the reaction Ni(dmap)2* + H* → Ni(dmap)* + Hdmap* on Al-terminated Ni2Al3(10-11), Hdmap: 1-dimethylamino-2-propanol, dmap: 1-dimethylamino-2-propoxide
functional: rev-vdW-DF2
remark: this method puts whole depositions too far uphill
reaction energy (each species adsorbed separately): 0.80 eV

surface step WO(CH3)Cl3* + H* → WOCl3* + CH4* on the (110) face of tungsten
functional: RPBE//rev-vdW-DF2
remark: this method puts whole depositions too far uphill
reaction energy (each species adsorbed separately): -0.89 eV

cyclo[C(CH3)CCCHCH(O)]* → cyclo[C(CH2)CCCHCH(O)]* + H* on Ir(100)
functional: optB88-vdW//rev-vdW-DF2
remark: not checked against measurements
reaction energy (each species adsorbed separately): 0.02 eV

amorphous SiO2 with 1.4 free OH per nm², etch step (*O)2SiF2 + HF(g) + H2O(g) → (*O)SiF3 + *OH + H2O(g) (HF breaking the Si-O back bond, with H2O as the proton's relay; once the site has reacted with 1 HF), at the Si that starts bonded to F at 1.58, F at 1.58, O at 1.59 and O at 1.61 Å, whose 1.61 Å bond breaks, 1.45 nm² cell
functional: HSE06-D3(BJ)//r2SCAN+rVV10
remark: not checked against measurements; one patch of a glass that a learned potential made; one site of one small amorphous model; other bonds change too; the surface is metastable, as it has a lower form
reaction energy (from the separated reactants to the separated products): -0.83 eV
desorption energy of the gaseous product: 0.54 eV